DFT results

crystal & system & functional & remark & core-level O 1s binding-energy shift (relative to its element's mean in the defect-free film) [eV] \\
\hline
InGaZnO$_4$ quenched into the amorphous state at 3 K ps⁻¹ & O atom (neighbours Zn at 1.96 Å (which has 4 O), In at 2.04 Å (6 O), In at 2.09 Å (6 O); 2.54 Å from the defect) at interstitial H (charge -1; as H on metal; nearest metals Ga at 1.7 Å, Zn at 1.8 Å, Ga at 2.5 Å, In at 2.9 Å and In at 3.2 Å) & HSE06 ΔSCF on r2SCAN geometries & not checked against measurements; a learned potential made the glass; usually not the lowest form at this charge; without the cell's charged background, about 0.2 eV higher per unit of positive charge & -1.16 \\